Calculated properties

crystal & symmetry & system & theory & remark & result & measured \\
\hline
AgCuHgSnS4 & I-4 & +0.5% biaxial strain in the (100) plane & r2SCAN & - & unit cell dimension c 11.20 angstrom; mass per unit volume 5.588 g cm⁻³; average nearest-neighbor distance 2.380 angstrom; shortest Sn–neighbor distance in the first coordination shell 2.440 angstrom; longest Sn bond length in the first coordination shell 2.441 angstrom; perpendicular strain ε⊥ along the (100) normal -0.714 % & - \\
NiPdCaP2 & I-4m2, #119 & +2.4% strain applied along the [001] axis & PET-OMat-S (machine-learned potential) & - & lowest Γ-point phonon frequency excluding acoustic modes (imaginary reported as negative) 85.75 1/cm & - \\
GaIn2Sc3N6 & P3m1, #156 & - & PET-MAD-S 1.6+D3(BJ) (machine-learned potential) & - & formation energy -1.1 eV atom⁻¹ & - \\
Li2SiN2 & I4/mmm, #139 & - & AM05 & - & elastic constant C44 -1.71 GPa & - \\
SrNa2AsF & P4/mmm, #123 & - & LDA & without LO-TO splitting & highest-frequency Γ mode without LO–TO splitting 318 1/cm & - \\
In3N2P & P3m1, #156 & +2% strain applied along the [11-20] axis & HSE06 & - & calculated energy band gap 0.0 eV & - \\
SnGeO2 & P4mm & - & r²SCAN+rVV10 & - & max. Γ phonon freq. (computed cell) 568.6 1/cm & - \\
ordered ZnSe0.5Te0.5 & P3m1, #156 & - & r2SCAN & - & calculated minimum direct energy gap 1.028 eV & ZnSe0.5Te0.5 (alloy, F-43m): band gap 2.12 eV \\
CaAsS3 & R-3, #148 & - & SG4 & - & average electronic part of the relative permittivity 4.912; static refractive index n(0) averaged over directions 2.216; linear birefringence (e-ray index minus o-ray index) -0.314 & - \\
Pb3STe2 & P-3m1, #164 & - & PBEsol & - & mean atomic volume 31 Å^3/atom & - \\
Hg3BeS4 & I-42m, #121 & - & revTPSS & - & calculated minimum direct energy gap 0.578 eV & - \\
NbTaTiC3 & P4mm, #99 & - & PBEsol & - & DOS near EF (about ±0.4 eV) 0.312 states/eV per atom; isotropic shear modulus μ (Hill approximation) 216.5 GPa; isotropic Young's modulus in the Voigt–Reuss–Hill (VRH) scheme 527.2 GPa; elastic constant C11 595.3 GPa; elastic constant C12 220.9 GPa; elastic constant C13 120.2 GPa & - \\
NiCu2Mo & P4/mmm, #123 & lattice fixed to that of MoRu2Ni & LDA & - & magnetic moment per atom 0.5 μ_B/atom & - \\
BiGeTe2 & R-3m & - & MACE-MPA-0 (machine-learned potential) & - & formation energy -0.1 eV atom⁻¹ & - \\
ordered Cd0.25Zn0.75S0.5Se0.5 & Amm2, #38 & - & r2SCAN & - & lowest Γ-point phonon frequency excluding acoustic modes (imaginary reported as negative) 42.71 1/cm; average electronic part of the relative permittivity 5.971; static refractive index n(0) averaged over directions 2.444 & - \\
CuMn2Ge & P4/mmm, #123 & - & LDA & - & magnetic moment per atom 1.2 μ_B/atom & - \\
RbMgCl3 & Pm-3m & +1% biaxial strain in the (110) plane, other dimensions held & PET-OMAD-S+D3(BJ) (machine-learned potential) & without LO-TO splitting & highest-frequency Γ mode without LO–TO splitting 297 1/cm & - \\
GdKTe2 & R-3m, #166 & - & PET-OMat-S (machine-learned potential) & without LO-TO splitting & highest-frequency Γ mode without LO–TO splitting 140 1/cm & - \\
Zn3Pd2Sc & P6/mmm, #191 & - & HSEsol & - & calculated energy band gap 0.0 eV & - \\
IrNbGe & P-6m2, #187 & - & r2SCAN & - & basal-plane ρe-ph at 300 K 21.51 μΩ-cm; ρc (phonon-limited, 300 K) 32.89 μΩ-cm; electron-phonon coupling strength λ 0.279; electronic mean free path ℓ at 300 K 10.51 nm & - \\
ScPdAg & Cmcm & +1.5% shear strain between [010] and [100] & HSE06 & - & calculated energy band gap 0.0 eV & - \\
MgB2GeN4 & I-42m, #121 & at a pressure of 8 GPa & M06-2X & - & calculated minimum direct energy gap 7.374 eV & - \\
SrMgPdSnGe & C2221 & - & r2SCAN & - & formation energy -0.6 eV atom⁻¹ & - \\
AlNiPdHf & F-43m, #216 & - & HSE06 & - & DOS near EF (about ±0.2 eV) 0.504 states/eV per atom; average vF 5.100 10⁵ m/s & - \\
InSiS3 & P-31m, #162 & - & rVV10 & - & bulk modulus K 35 GPa & - \\
ZnAuHf & P-6m2, #187 & - & PBEsol & - & mass per unit volume 14.36 g cm⁻³; average nearest-neighbor distance 2.703 angstrom; lattice constant a 4.467 angstrom; unit cell dimension c 2.950 angstrom; average distance from the Au site to its 3 nearest neighbors 2.579 angstrom & - \\
ordered W2CSi0.5Ge0.5 & P-6m2, #187 & lattice fixed to that of Ta4C2SiGe & LDA & - & calculated energy band gap 0.0 eV & - \\
Sc2Mg2S2Se3 & P-3m1, #164 & - & rVV10 & - & lowest Γ-point phonon frequency excluding acoustic modes (imaginary reported as negative) 13.13 1/cm & - \\
Al2Ir2LaB & P4/mmm, #123 & - & PBEsol & - & DOS near EF (about ±0.2 eV) 0.676 states/eV per atom; isotropic shear modulus μ (Hill approximation) 78.20 GPa; isotropic Young's modulus in the Voigt–Reuss–Hill (VRH) scheme 200.3 GPa; elastic constant C11 319.3 GPa; elastic constant C12 91.95 GPa; elastic constant C13 83.66 GPa & - \\
AlRh3 & I4/mmm, #139 & - & RPA@r²SCAN & - & formation energy -0.5 eV atom⁻¹ & - \\
Li2Cd2PAs & R3m & - & PBEsol & - & formation energy -0.5 eV atom⁻¹ & - \\
ordered KZnP0.5As0.5 & P-6m2, #187 & - & PBEsol & - & Debye temperature (elastic) 312.3 K & - \\